Simulation summary

At the HSE06 level, the C vacancy near the interface of a SiO2 layer on 4H-SiC(11-20) (interface 1, 5.3 Å deep in SiC (4H polytype), site with Si coordination number 4) (remark: one site in one model) shows a net spin moment, q = -1 of 1 μB, a minimum Si–Si distance across the vacancy (q = -1) of 2.55 Å and a Hirshfeld spin population of the most spin-polarized atom, Si, charge state -1 of 0.18 μB.